DFT results

Q: What does DFT-HSE06 give for a neutral aluminum-on-palladium antisite defect (AlPd) in tetragonal intermetallic Ca₃Pd₄Al₄ in I4̄2m (33-atom cell, from the pure elements) (remark: doubtful: it includes the strain energy of another functional's geometry)?
A: The formation energy E_f is 1.57 eV.

Q: What does N12 give for the (110) cubic intermetallic TiRuRhIn surface in F4̄3m (6.6 Å film)?
A: The electronic density of states near the Fermi level (within about 0.2 eV) is 0.712 states/eV per atom.

Q: What does DFT (LDA) give for monoclinic intermetallic Fe₂RuIr₈ in C2/m (remark: not the ground state)?
A: The magnetic moment per atom is 0.40 μB/atom.

Task: estimate the DFT-PBEsol result for substitutional zinc on the aluminum site (ZnAl) in trigonal strontium zirconium aluminum oxide (Sr₃ZrAl₂O₉) in P3̄m1 (1 in 4).
Answer: electronic density of states near the Fermi level (within about 0.4 eV) 0.642 states/eV per atom

Task: estimate the HSEsol+SOC result for the (110) surface of tetragonal mercury sulfide (HgS) in P4₂/mnm (12.7 Å film).
Answer: ionization potential (IP) 6.27 eV
Experimentally, HgS (phase not stated) has an ionisation energy of 5.9 eV (photoelectric threshold).

Q: What does r2SCAN+SOC give for tetragonal yttrium hafnium nitride (Y₂HfN₃) in I4/mmm?
A: The volume per atom is 13.5 Å³/atom.

Q: What does DFT-HSE06 give for substitutional beryllium on the indium site (BeIn) in zinc-blende InP in F4̄3m (1 in 16) (remark: doubtful)?
A: The substitution energy is 1.20 eV.

Q: What does DFT-HSE06 give for tetragonal intermetallic Mg₂Ag₂In in P4/mbm (remark: doubtful)?
A: The electronic density of states near the Fermi level (within about 0.2 eV) is 0.205 states/eV per atom.

Task: estimate the HSE12s+SOC result for the (101) surface of tetragonal potassium thallium selenide (KTlSe₂) in I4/mcm (13.2 Å film).
Answer: EA 3.39 eV

Q: What does DFT (LDA) give for the (001) monoclinic intermetallic PtNiZn₃ surface in C2/c (8.6 Å film) (remark: doubtful: it includes the strain energy of another functional's geometry)?
A: The E_surf is 1.95 J/m².

Q: What does DFT-r2SCAN give for the (110) tetragonal intermetallic CrMn₂Al surface in P4/mmm (6.0 Å film) (remark: doubtful)?
A: The electron work function is 4.84 eV.

Task: estimate the SevenNet-l3i5 (machine-learned potential) result for the (100) tetragonal BaSe₂S surface in P4̄2₁m (10.6 Å film).
Answer: E_surf 0.21 J/m²

Q: What does rev-vdW-DF2 give for the (001) orthorhombic intermetallic IrRh surface in Pmmn (10.8 Å film)?
A: The electron work function is 4.80 eV.

Task: estimate the r2SCAN+SOC result for the (112̄0) surface of monoclinic mercury phosphide (HgP₂) in Cm (8.3 Å film) (remark: doubtful: it includes the strain energy of another functional's geometry).
Answer: E_surf 0.56 J/m²

Task: estimate the DFT-PBEsol result for a (001) thin film of hafnium zirconium copper silicide (HfZrCuSi₄) (about 7 Å thick (on the ordered crystal's own axes), with Zn for the outermost Cu).
Answer: electronic density of states near the Fermi level (within about 0.2 eV) 0.420 states/eV per atom

Task: estimate the MS-PBEl result for the (100) tetragonal intermetallic CaCu₂Al₂ surface in P4/nmm (6.2 Å film) (remark: doubtful).
Answer: electronic density of states near the Fermi level (within about 0.2 eV) 0.452 states/eV per atom

Task: estimate the DFT-HSE06 result for Ti substituting for In in alpha′-Ag3In in Pm-3m (1 in 8).
Answer: electronic density of states near the Fermi level (within about 0.4 eV) 0.289 states/eV per atom

Task: estimate the DFT-r2SCAN result for the (100) surface of K2HOBr in P21/m (12.6 Å film).
Answer: ionization potential (IP) 4.68 eV

Task: estimate the DFT-HSE06 result for a neutral zirconium vacancy (VZr) (site 3 of 3) in monoclinic ordered Hf₀.₂₅Zr₀.₇₅O₂ in Cm (36-atom cell) (remark: doubtful: this method may have relaxed the cell to another structure than the given one).
Answer: calculated largest eigenvalue gap in the neighborhood of the Fermi level 3.026 eV, calculated gap between the highest occupied and lowest unoccupied levels 2.307 eV, net spin magnetisation per cell 2 μB and largest atomic spin magnetic moment 0.772 μB

Task: estimate the DFT-r2SCAN result for the (001) surface of tetragonal titanium germanide (Ti₂Ge) in I4/mmm (21.4 Å film).
Answer: electronic density of states near the Fermi level (within about 0.2 eV) 1.034 states/eV per atom

Q: What does MS-PBEl give for tetragonal ordered LaGa₀.₅Al₃.₅ in P4̄m2?
A: The enthalpy of formation is -0.39 eV/atom.

Q: What does rev-vdW-DF2 give for BaPt2InSn in P-1?
A: The electronic density of states near the Fermi level (within about 0.4 eV) is 0.556 states/eV per atom.

Task: estimate the DFT-HSE06 result for the (101) surface of SrLa4 in I4/mmm (11.0 Å film) (remark: doubtful: it includes the strain energy of another functional's geometry).
Answer: E_surf 0.70 J/m²

Task: estimate the DFT-HSE06 result for substitutional germanium on the phosphorus site (GeP) in monoclinic BaGaP₂O₈ in C2/m (1 in 6).
Answer: electronic density of states near the Fermi level (within about 0.4 eV) 0.474 states/eV per atom